α-cristobalite SiO2(101) with 4.9 single silanols per nm², band of the Si-O stretch of OH bonded to Si (2 modes per cell) at the reacting site after the step Al-O-H* + Hf(NMe2)4 → Al-O-Hf(NMe2)3* + HNMe2 (earlier: AlMe3 monomer binds at O-H and loses Me as CH4, then H2O replaces the grafted group's Me with OH, releasing CH4 (twice)), 1.6 nm² cell by r²SCAN+rVV10 (remark: such values missed their lab check in r2SCAN+rVV10; the product may have lower forms) => intensity-weighted average harmonic wavenumber 973 cm-1, ω_harm (D in place of H) 969 cm-1